- Pd<sub>2</sub>GeSi (No. 4): DFT (r2SCAN) (remark: doubtful: it relaxed to a cell whose proportions differ from the given one's by over 8%) density of states within about 0.2 eV of the Fermi level 0.260 states/eV per atom
- FeIr<sub>3</sub> (No. 221): DFT-PBEsol (remark: not the ground state) density of states within about 0.2 eV of the Fermi level 1.302 states/eV per atom, mean Fermi velocity 3.087 10⁵ m/s, spin polarisation near the Fermi level 29.75 %, largest spin moment on one atom 2.738 μB
- CoAl (No. 187): DFT (LDA) density of states within about 0.2 eV of the Fermi level 0.837 states/eV per atom, mean Fermi velocity 3.755 10⁵ m/s, spin polarisation near the Fermi level 4.39 %, largest spin moment on one atom 0.371 μB
- Nb2CN (Imm2): vdW-DF-cx density of states within about 0.2 eV of the Fermi level 0.521 states/eV per atom, mean Fermi velocity 3.353 10⁵ m/s